optB86b-vdW on r2SCAN geometries gives Os migration by the vacancy mechanism in ZrN (Fm-3m) (on Zr's site, paired with a vacancy of Zr) (remark: not checked against measurements; a structure wasn't relaxed in its final electronic state) a vacancy–solute binding energy, positive for attraction of 0.38 eV.